Task: estimate the r2SCAN result for InTaF3 [P1, No. 1].
Answer: theoretical density 6.60 g cm⁻³, energy relative to the most stable decomposition products 67 meV per atom, energy of cohesion 5.04 eV/atom and DOS(EF) 0.14 per eV per atom

Task: estimate the r2SCAN+U result for ZnCo3Fe7GeO16 [Cm, No. 8].
Answer: theoretical density 5.31 g cm⁻³ and energy relative to the most stable decomposition products 32 meV per atom

Task: estimate the r2SCAN+U result for Fe2MoO6 [Aea2, No. 41].
Answer: theoretical density 4.35 g cm⁻³ and energy relative to the most stable decomposition products 99 meV per atom

Task: estimate the r2SCAN+rVV10 result for FeInIrS5 [P2/m].
Answer: theoretical density 5.64 g cm⁻³, energy relative to the most stable decomposition products 67 meV per atom and energy of cohesion 4.37 eV/atom

Task: estimate the PBEsol result for NiPd3Cu2 [Cmmm].
Answer: theoretical density 10.85 g cm⁻³, energy relative to the most stable decomposition products 36 meV per atom and DOS(EF) 0.87 per eV per atom

Task: estimate the PBEsol result for Fe4Co3Ni [Im-3m, No. 229].
Answer: theoretical density 8.67 g cm⁻³, energy relative to the most stable decomposition products 51 meV per atom and DOS(EF) 1.18 per eV per atom

Task: estimate the r2SCAN+U result for Mg14ZnFeO16 [Pmmm, No. 47].
Answer: theoretical density 3.96 g cm⁻³ and energy relative to the most stable decomposition products 10 meV per atom

Task: estimate the r2SCAN+rVV10 result for KBiTc2O6 [Pmn21, No. 31].
Answer: theoretical density 7.26 g cm⁻³, energy relative to the most stable decomposition products 14 meV per atom and energy of cohesion 5.05 eV/atom

Task: estimate the r2SCAN+rVV10 result for Zn4P2S [P42/nmc, No. 137].
Answer: theoretical density 4.60 g cm⁻³, energy relative to the most stable decomposition products 26 meV per atom and energy of cohesion 2.85 eV/atom

Q: What does r2SCAN+rVV10 give for NiCoTe3 [C2/m, No. 12] (NSP calculation)?
A: The theoretical density is 7.58 g cm⁻³, the energy of cohesion is 3.69 eV/atom and the DOS(EF) is 0.437 per eV per atom.

Task: estimate the r2SCAN+U result for Sr3NiO4 [I4/mmm, No. 139].
Answer: theoretical density 5.26 g cm⁻³ and energy relative to the most stable decomposition products 175 meV per atom

Q: What does r2SCAN give for CaAg2S2 [I41/amd]?
A: The theoretical density is 4.92 g cm⁻³ and the energy of cohesion is 3.76 eV/atom.